According to DFT (PBE), a neutral Ta-site vacancy (site 2 of 2) in tetragonal Ta3NbSi4C8 in I-4m2, tetragonal (32-atom cell) has a density of states within about 0.4 eV of the Fermi level of 0.343 states/eV per atom.
According to DFT (PBEsol), a neutral Ti-site vacancy in L12 TiZn3 in Pm-3m, cubic (32-atom cell) (remark: doubtful: the average over energy may be far from the value at the Fermi level itself, and can even change the other way) has a density of states within about 0.4 eV of the Fermi level of 0.728 states/eV per atom.
At the DFT (PBEsol) level, a neutral Fe-site vacancy in C16 Zr2Fe (24-atom cell) shows a density of states within about 0.4 eV of the Fermi level of 1.181 states/eV per atom.
At the DFT (PBE) level, B2 MgAg (remark: doubtful: the average over energy may be far from the value at the Fermi level itself, and can even change the other way) shows a density of states within about 0.4 eV of the Fermi level of 0.292 states/eV per atom.
According to r2SCAN meta-GGA, a neutral Al vacancy (10-fold site) in La3Al11 in C2/m (28-atom cell) has a density of states within about 0.4 eV of the Fermi level of 0.339 states/eV per atom.
At the DFT (PBE) level, a P atom occupying a B lattice site (site 1 of 2) in orthorhombic scandium tantalum boride (ScTaB4) in Pmmm, orthorhombic (6.25% P) shows a density of states within about 0.4 eV of the Fermi level of 0.197 states/eV per atom.
According to DFT (PBEsol), trigonal Ni-Al compound NiAl2 in P-3m1, trigonal has a density of states within about 0.4 eV of the Fermi level of 0.440 states/eV per atom.
At the r2SCAN meta-GGA level, a neutral In-site vacancy (next to 1 As and 3 Sb) in monoclinic In4BAs2Sb3 in Cm, monoclinic (30-atom cell) shows a density of states within about 0.4 eV of the Fermi level of 0.214 states/eV per atom.
According to r2SCAN meta-GGA, C substituting for B in Zr2FeB2 in P4/mbm (25% C) has a density of states within about 0.4 eV of the Fermi level of 0.506 states/eV per atom, a spin polarisation near the Fermi level of 14.20 %, a net spin moment of the cell of 2.54 μB and a largest spin moment on one atom of 1.850 μB.
According to optB88-vdW, orthorhombic Sc-Ta-Al compound Sc2Ta2Al3 in Cmmm, orthorhombic has a density of states within about 0.4 eV of the Fermi level of 0.554 states/eV per atom.
According to DFT (PBEsol), a Bi atom occupying a Nb lattice site in trigonal Nb2CN in P-3m1, trigonal (under +2% of biaxial strain in the (0001) plane, 1 in 18) has a density of states within about 0.4 eV of the Fermi level of 0.378 states/eV per atom.
At the DFT (PBE) level, an Au atom occupying an Ag lattice site (site 1 of 3) in orthorhombic Ag-Cu-Sn compound Ag2CuSn in Pmm2, orthorhombic (25% Au) shows a density of states within about 0.4 eV of the Fermi level of 0.285 states/eV per atom.